Simulation summary

## Si(110), with one H on each top Si atom, etch step (*Si)(*SiH)2Si• + CF3I(g) → (*Si)(*SiH)2SiI + CF3(g) (the dangling bond taking I from CF3I), 1.25 nm² cell
HSE06-D3(BJ)//r²SCAN+rVV10 with a ωB97M-V cluster correction results
remark: r2SCAN+rVV10 missed its lab check on barriers; a barrierless path may exist; semilocal DFT tends to lower or remove radicals' barriers; the saddle may be that of another motion
ΔE‡ relative to the adsorbed reactants: 0.02 eV
ETS (relative to separated reactants): -0.27 eV
transition-state energy relative to the adsorbed products: 0.50 eV
overall barrier height (greatest energy of any state above any preceding one, desorption steps included): 0.11 eV

## α-cristobalite SiO2(101) with single silanols (one OH per surface Si) at 4.9 per nm², reaction O-AlMe2* + O3 → O-AlMe(OOOMe)* (oxidant's insertion; following O-H* + AlMe3 → O-AlMe2* + CH4; the grafted Al is bonded to one O and one OH of the surface), 1.63 nm² cell
HSE06-D3(BJ)//r²SCAN+rVV10 results
remark: not checked against measurements; a barrierless path may exist; a lower path may exist; one determinant describes ozone poorly; the surface has already gained unpaired spins
forward reaction barrier from the adsorbed state: -0.01 eV
effective energy barrier (largest climb from any state to any later state on the path): 0.00 eV